DFT results

## Ba2HgZnO2Se2 (P3m1)
r²SCAN shifted to the HSE06 gap results
refractive index at long wavelengths: 2.34
electronic permittivity: 5.46
refractive index at 589 nm: 2.62
birefringence at long wavelengths: 0.241
birefringence at 589 nm: 0.454
onset of direct absorption at 1 per μm: 1.89 eV